HSE06 on r²SCAN geometries gives an In atom (bonded to 6 O; 3.91 Å from the defect) at an O vacancy (charge 0; the missing O was bonded to 1 In, 1 Ga and 2 Zn; nearest metals Ga at 1.5 Å, In at 1.9 Å, Zn at 2.4 Å, Zn at 2.5 Å and Zn at 3.6 Å) in a-InGaZnO₄ at a low density of 5.24 g/cm³ (remark: such values missed their lab check, which had only other elements; a learned potential made the glass) a quadrupole coupling C_Q of ¹¹⁵In of -272 MHz.